In substituting for Au (site 3 of 4) in Au4Ga3Sb3 (P3m1) (1 in 12) was studied in MACE-MPA-0 (machine-learned potential), where its substitution energy equals 0.6 eV.

Ti replacing Zr (11-fold site) in Hf₂Zr₇ (P6̄2m, No. 189) (substituted fraction x = 1/21) was studied in hybrid DFT (HSE06) (remark: doubtful: it includes the strain energy of another functional's geometry), where its substitution energy equals 0.1 eV.

Si replacing Ge (5-fold site) in Ca₂Ge₃Ir₄Zn (C222, No. 21) (substituted fraction x = 1/9) was studied in hybrid DFT (HSE06), where its substitution energy equals -0.8 eV.

Bi replacing Ru in Al₃Ru₂ (I4/mmm, No. 139) (substituted fraction x = 1/10) was studied in DFT-PBEsol, where its substitution energy equals 4.0 eV.

Within SOGGA11, Bi replacing S (site 1 of 2) in Pb₅S₂SeTe₂ (C2, No. 5) (substituted fraction x = 1/6) (remark: doubtful: it includes the strain energy of another functional's geometry) is found to have a substitution energy of 1.7 eV.

Te replacing As in Al₂AsIn₂P₃ (Fmm2, No. 42) (substituted fraction x = 1/4) was studied in DFT (LDA) (remark: doubtful: it includes the strain energy of another functional's geometry), where its substitution energy equals 1.0 eV.

Within HSE06+D3(BJ), Cl replacing Se (site 5 of 5) in SSeZr (P3m1, No. 156) (substituted fraction x = 1/15) (remark: doubtful: it includes the strain energy of another functional's geometry) is found to have a substitution energy of -0.5 eV.

Within DFT-PBEsol, Al substituting for Mg in MgNi4P2 (P42/mnm) (1 in 4) is found to have a substitution energy of 1.1 eV.

Fe replacing Ir in Al₄GaIr (Fddd, No. 70) (substituted fraction x = 1/4) was studied in DFT-PBEsol, where its substitution energy equals 1.9 eV.

Within optB88-vdW, Bi replacing Pd in GeNiPd (P4/nmm, No. 129) (substituted fraction x = 1/8) (remark: doubtful: it includes the strain energy of another functional's geometry) is found to have a substitution energy of 3.3 eV.

Within MS-B86bl, Si replacing Al in AlNbPd₂ (P4/mmm, No. 123) (substituted fraction x = 1/8) (remark: doubtful: it includes the strain energy of another functional's geometry) is found to have a substitution energy of 0.9 eV.

Er replacing Th in C15 Mg₂Th (substituted fraction x = 1/8) was studied in DFT-PBEsol (remark: doubtful), where its substitution energy equals -0.4 eV.